Simulation summary

MgO (space group Fm-3m, cubic) was studied in r2SCAN+rVV10, where its magnetic moment equals 0.0 μB/atom.
Within r2SCAN, Mn3Al2Ge (space group C2/m) is found to have a magnetic moment of 0.0 μB/atom.
β-AgVO3 (space group Cm, monoclinic) was studied in HSE06, where its calculated minimum direct energy gap equals 2.78 eV.
Within r2SCAN, Ba3Lu4O9 (space group R3, rhombohedral) is found to have a max. principal κ_L (300 K, BTE, r2SCAN) of 1.62 W m-1 K-1.
Within r2SCAN, Ni4SiB (space group Pnma, orthorhombic) is found to have a second-largest principal plasma energy ħω_p as a fraction of the largest of 0.64, a solar absorptivity of a planar surface of 45 %, a luminous transmittance in daylight (10 nm film) of 26 %, a −ε_1/ε_2 at 633 nm of 0.00, a reflectance R at λ = 633 nm of 51 % and a polarization-dependent reflectance difference (633 nm) of 5 points.
Within r2SCAN with the coupling to phonons, La2RhZn16 (space group R3m, rhombohedral) is found to have a Sommerfeld constant from r2SCAN with any spin-orbit coupling correction included of 29.55 mJ/(mol K²).
Within r2SCAN, InAsTe3 (space group P21/c, monoclinic) is found to have a formation energy of -0.1 eV atom⁻¹.
The (111) surface of BiNbO4 (space group Pbcn) was studied in r2SCAN+rVV10, where its γ_surf equals 0.7 J m⁻².
C15 Laves phase BaRh2 was studied in r2SCAN+rVV10, where its magnetic moment equals 0.2 μB/atom.
Within isotropic Eliashberg theory in r2SCAN, C15 CaAl2 (space group Fd-3m, cubic) is found to have a superconducting critical temperature T_c from the isotropic Eliashberg equations of 0.0 K.
Within the Bethe-Salpeter equation for an X-ray absorption spectrum (on r2SCAN's bands), HgNO2 (space group P21/c) is found to have a BSE absorption cross-section at the first N K-edge peak of 7.30 Mb.
Within r2SCAN, Ca2GeSiN4 (space group Pc) is found to have a shear modulus of 91 GPa and a modulus of elasticity of 226 GPa.
Zr4BN3 (space group Pm-3m, cubic) was studied in linear response in r2SCAN, where its λ_ep (r2SCAN) equals 0.61.
The (101) surface of MoGeSi (space group I4mm, tetragonal) was studied in r2SCAN, where its γ_surf equals 2.0 J m⁻².
Within r2SCAN, β-Ge3N4 (space group P63/m, hexagonal) is found to have an a-axis lattice thermal conductivity at 300 K (r2SCAN, phonon BTE) of 38.95 W m-1 K-1, a lattice thermal conductivity along the b axis at 300 K (BTE, r2SCAN) of 38.95 W m-1 K-1, a κ_ph ∥ c (300 K, BTE, r2SCAN) of 104.79 W m-1 K-1, a cutoff MFP giving half of the total lattice thermal conductivity at 300 K by the BTE with the r2SCAN meta-GGA of 88.4 nm, a directionally averaged lattice thermal conductivity κ_l at 300 K for a monoisotopic composition (Peierls–Boltzmann equation, r2SCAN) of 70.61 W m-1 K-1 and a proportion of heat-carrying phonon scattering due to four-phonon interactions in an r2SCAN BTE calculation at 300 K of 5.9 %.
Within r2SCAN+rVV10, Sc3CrC4 (space group Immm, orthorhombic) is found to have a magnetic moment of 0.0 μB/atom.
Zn3BeSe4 (space group P-43m) was studied in Boltzmann equation in r2SCAN, where its Wigner coherence term as a fraction of the total lattice thermal conductivity at 300 K (r2SCAN, Boltzmann transport) equals 0.94 %, its κ_ph anisotropy ratio (max/min, 300 K, r2SCAN-BTE) equals 1.00, its lattice thermal conductivity along the least conductive direction at 300 K (r2SCAN) equals 16.0 W m-1 K-1, its mean fractional phonon linewidth at T = 300 K from r²SCAN Boltzmann transport calculations equals 0.65 % and its r2SCAN BTE lattice thermal conductivity at 300 K, averaged over x, y and z equals 15.97 W m-1 K-1.
Within r2SCAN, Cu2CdGeTeSe3 (space group Cm, monoclinic) is found to have a calculated minimum direct energy gap of 0.12 eV.
Within r2SCAN, ScPt2 (space group I41/amd, tetragonal) is found to have a V/N of 16 Å3/atom.
CaTa2O6 (space group Pnma, orthorhombic) was studied in r2SCAN, where its max. principal κ_L (300 K, BTE, r2SCAN) equals 9.80 W m-1 K-1.
SrV4O10 (space group P-1) (gap: own, wavelength: 633, thickness: 200) was studied in r2SCAN+U with independent particles and r2SCAN+U's gap, where absorption reaches 1 per μm (remark: by direct transitions alone, 0.03 eV above the indirect gap), where its E(α = 1 μm⁻¹) equals 1.24 eV.
BiRhS (space group P213, cubic) was studied in HSE06 with spin-orbit coupling, where its HSE06+SOC band gap equals 0.77 eV.
Within r2SCAN, the (201) surface of α-KNO3 (space group Pnma) is found to have a γ_surf of 0.2 J m⁻².
Within Boltzmann equation in r2SCAN, with Li's mass set to 107.9, chalcopyrite LiAlTe2 (temperature: 300, mass of: Li, mass: 107.9) is found to have a κ_l,avg (300 K, BTE, r2SCAN, mass of one element modified) of 2.80 W m-1 K-1, a lattice thermal conductivity along the most conductive direction at 300 K (BTE, r2SCAN, atomic mass of one element changed) of 3.05 W m-1 K-1, a lattice thermal conductivity along the least conductive direction at 300 K (BTE, r2SCAN, one element's atomic mass modified) of 2.67 W m-1 K-1, a lattice thermal conductivity anisotropy κ_max/κ_min at 300 K with one element's mass changed (BTE, r2SCAN) of 1.14, a direction-averaged κ_L at 300 K without isotope scattering (r2SCAN phonon BTE, modified atomic mass for one element) of 2.85 W m-1 K-1 and an average frequency-normalised phonon broadening at 300 K from Boltzmann transport in r2SCAN with a modified mass for one element of 1.50 %.
Within HSE06, Ti2Sn3O10 (space group Cmm2) is found to have a HSE06-calculated position of the strongest infrared absorption line of 351 cm^-1, a HSE06 integrated intensity of the strongest infrared band of 3857 km/mol per formula unit, a HSE06 total integrated infrared absorption intensity per unit volume of 115.72 km/mol per Å³, a HSE06 IR intensity ratio I_max/ΣI of 20 % and a frequency of the highest optical mode at Γ calculated with the HSE06 hybrid functional, neglecting LO–TO splitting of 795 cm^-1.
Hf6PtSb2 (space group P-62m, hexagonal) was studied in r2SCAN, where its formation energy equals -0.7 eV atom⁻¹.
AsTe (space group Fm-3m, cubic) was studied in r2SCAN+rVV10, where its formation energy equals 0.1 eV atom⁻¹.
Within HSE06, In2TiO5 (space group Pnma, orthorhombic) (remark: without LO-TO splitting) is found to have an ω_max(Γ) of 832 cm^-1.
Ca3MoO6 (space group R-3) was studied in r2SCAN with independent particles and G0W0's gap, where its V-number equals 24.1, its polarization anisotropy of the absorption onset equals 0.00 eV, its electronic contribution to the relative permittivity at the independent-particle level equals 3.99, its maximum theoretical power conversion efficiency (PCE) of a solar absorber layer 500 nm thick equals 0.0 % and its linear absorption coefficient at a wavelength of 589 nm equals 0.00 per μm.
The (101) surface of Li2MgCl4 (space group Imma, orthorhombic) was studied in r2SCAN, where its γ_surf equals 0.2 J m⁻².
Within full matrix elements in PBEsol, on HSE06's bands, spinel MgSc2Se4 (space group Fd-3m, cubic) is found to have a hole mobility μ_h (full matrix elements) of 41 cm² V⁻¹ s⁻¹.
DyHCl2 (space group P21/m) was studied in the Bethe-Salpeter equation (on r2SCAN's bands), where its E_b^BSE (lowest singlet exciton) equals 0.770 eV, its ΔE_ST equals 232.6 meV, its first bright exciton's oscillator strength in its most strongly absorbed polarisation equals 2.55 per nm³, its total oscillator strength of the lowest bright exciton equals 0.85 per nm³, its energy spacing from the lowest singlet exciton (S_1) to the first nondark one equals 2 meV and its energy separation from S_1 to the first bright excitonic state equals 2 meV.